| crystal | space group | case | method | remark | average DOS within approximately ±0.4 eV of the Fermi level [states/eV per atom] |
|---|---|---|---|---|---|
| 1T-PtSe2 | P-3m1 | P substituting for Se, 16.7% P | vdW-DF-cx | doubtful: the average over energy may be far from the value at the Fermi level itself, and can even change the other way | 0.245 |